DFT results

Calculations on La3CoSn (space group Pm-3m) with mBEEF yield a DOS near E$_F$ (about ±0.2 eV) of 0.639 states/eV per atom. With hybrid DFT (HSE06), we obtain for Ti$_4$GeC$_2$P (space group P-6m2) (remark: doubtful: the average over energy may be far from the value at the Fermi level itself, and can even change the other way) a DOS near E$_F$ (about ±0.2 eV) of 0.299 states/eV per atom. With DFT (LDA), we obtain for the W-V compound WV$_2$ (space group Fd-3m) a DOS near E$_F$ (about ±0.2 eV) of 0.561 states/eV per atom. With BLYP, we obtain for the Hf-Fe-Ni compound Hf$_3$Fe$_2$Ni (space group P4/mmm) a DOS near E$_F$ (about ±0.2 eV) of 0.835 states/eV per atom. With r2SCAN+SOC, we obtain for the Sr-Pt-Al compound Sr$_2$PtAl (space group R3m) a DOS near E$_F$ (about ±0.2 eV) of 0.776 states/eV per atom and a mean magnitude of the group velocity on the Fermi surface of 4.218 10⁵ m/s. Calculations on ZrNbW2C2 (space group Pm) with DFT (PBEsol) yield a DOS near E$_F$ (about ±0.2 eV) of 0.380 states/eV per atom, a VRH shear modulus G of 127.8 GPa, a VRH Young's modulus of 327.1 GPa, an unscreened plasma energy averaged over polarisation directions of 3.805 eV, a direction-averaged resistivity scaling figure of merit (ρ$_{0λ}$) of 16.14 10⁻¹⁶ Ω m² and a VRH Poisson's ratio of 0.280. With optB86b-vdW, we obtain for PtNO$_2$F$_6$ (space group Cmmm) (at 1.5 GPa) a DOS near E$_F$ (about ±0.2 eV) of 0.672 states/eV per atom, a spin polarisation near the Fermi level of -69.31 % and a maximum site-projected spin moment of 0.455 μ_B. Calculations on ZrNi$_2$Si$_2$ (zirconium nickel silicide) (space group I4/mmm) (biaxially strained by -0.75% in the (110) plane) with DFT (PBEsol) yield a DOS near E$_F$ (about ±0.2 eV) of 0.578 states/eV per atom, an E$_{strain}$ of 1.555 meV atom⁻¹ and an average in-plane normal stress (+ tensile, − compressive) of -2.562 GPa.